Simulation summary

cassiterite (SnO2), Ni incorporated on the Sn sublattice (Ni_Sn), charge -1, spin 3/2, about D2h symmetry, nucleus: Ni with 6 O at 2.00 to 2.03 Å, part of the defect and with the most spin; r2SCAN on HSE06 geometries (remark: transition-metal guests' couplings missed their lab check; the ground state is unsure; much of the isotropic part may be the PAW potential's error; the orbital term is left out, and may be large); isotropic ⁶¹Ni hyperfine interaction: 61.3 MHz
wurtzite ZnO, Ni incorporated on the Zn sublattice (Ni_Zn), charge 0, spin 1, about Cs symmetry, nucleus: Ni with 4 O at 1.96 to 1.99 Å, part of the defect and with the most spin; HSE06 (remark: transition-metal guests' couplings missed their lab check; much of the isotropic part may be the PAW potential's error; the orbital term is left out, and may be large); isotropic ⁶¹Ni hyperfine interaction: 59.7 MHz